Crystal & Space group & Functional & Remark & Result & observed \\
\hline
lithium bismuth antimonide (LiBi₂Sb) & P4/mmm, #123 & r2SCAN+rVV10 & - & atomic volume 27.5 Å^3/atom & - \\
Tl₂Te₃(PF₆)₂ & P1, #1 & r2SCAN+rVV10 & - & net magnetization 0.00 μB/atom & - \\
HoOBr (holmium oxybromide) & P4/nmm, #129 & r2SCAN+D4 & without LO-TO splitting & top zone-centre optical mode 566 cm-1 & - \\
Os2TiAl & Fm-3m & r2SCAN & - & mass density 13.42 g/cm3; formation energy with respect to competing phases -22 meV per atom; E_coh 6.79 eV/atom; DOS at EF 0.62 per eV per atom & - \\
Sr3Sn3Bi & Cmcm & r2SCAN+rVV10 & - & net magnetization 0.00 μB/atom & - \\
AgAsS₂ & Cc, #9 & r2SCAN & - & enthalpy of formation -0.14 eV/atom & - \\
radium tantalum nitride (RaTa₂N₄) & Amm2, #38 & r2SCAN & - & calculated band gap Eg 0.43 eV & - \\
SrRhIO6 & P312 & r2SCAN+rVV10 & - & enthalpy of formation -1.35 eV/atom & - \\
HfTiN2 & R-3m & PBEsol with the coupling to phonons & - & electronic specific heat coefficient γ 6.07 mJ/(mol K²) & - \\
LiSbO₂ & C2/c, #15 & r2SCAN+rVV10 & - & static dielectric constant ε0 9.0 & - \\
Li3CuNb4O8 & P63/mmc & r2SCAN+rVV10 & - & net magnetization 0.00 μB/atom & - \\
CaGaGe & P63/mmc & r2SCAN, from the optical spectrum & - & plasma frequency ωp of the free electrons 2.25 eV & - \\
CuS (copper(II) sulfide) & P3̄m1, #164 & r2SCAN & - & enthalpy of formation -0.29 eV/atom & CuS (covellite, P63/mmc): formation enthalpy = -53.1 kJ/mol (298.15 K) \\
SnWO₄ (tin tungstate) & P2₁/c, #14 & HSE06 & - & calculated Eg (direct) 3.25 eV & SnWO4 (β, P213): optical gap = 2.91 eV (powder, microcubes) \\
SrCaSe2S2 & F222 & HSE06+D3 & - & net magnetization 0.00 μB/atom & - \\
lanthanum iron nitride (La₂FeN₃) & Immm, #71 & r2SCAN & - & atomic volume 14.9 Å^3/atom & - \\